Simulation summary

- Na2BaSnTe4 (space group I-42m): r2SCAN+rVV10 minimum Sn–Te interatomic distance 2.77 angstrom, minimum Na–Te interatomic distance 3.24 angstrom, minimum Ba–Te interatomic distance 3.55 angstrom
- Mg$_{3}$ZnAl$_{12}$ (space group P4/mmm): r²SCAN smallest aluminum–aluminum separation d$_{min}$ 2.82 angstrom, minimum Zn–Al interatomic distance 2.82 angstrom, minimum Mg–Al interatomic distance 2.88 angstrom